DFT results

r²SCAN gives VIr on GaSb(110) an interfacial energy of 1.07 J m-2. HSE06+SOC gives the Ge/Si₀.₁₂₅Ge₀.₈₇₅ interface, (110) orientation, at the in-plane lattice constant of Ge an E_c(Si₀.₁₂₅Ge₀.₈₇₅) - E_c(Ge) of -0.038 eV, an E_v(Ge) - E_v(Si₀.₁₂₅Ge₀.₈₇₅) of 0.089 eV, a calculated band gap of Ge of 0.716 eV and a calculated band gap of Si₀.₁₂₅Ge₀.₈₇₅ of 0.767 eV. r²SCAN+rVV10 predicts that Pca21 ZrO2(110) on Fm-3m CoSi2(110) (remark: an idealized interface; this method failed its lab check) has a relaxed-ion inverse interface capacitance of 0.9 m²/F and an added EOT (electronic + ionic response) of 0.3 Å. r²SCAN+rVV10 predicts that C2/m Y₂Si₂O₇ (110) with an I4/mmm WSi₂ (001) overlayer (remark: this method failed a lab check: work of separation) has an interface separation energy of 1.35 J m-2.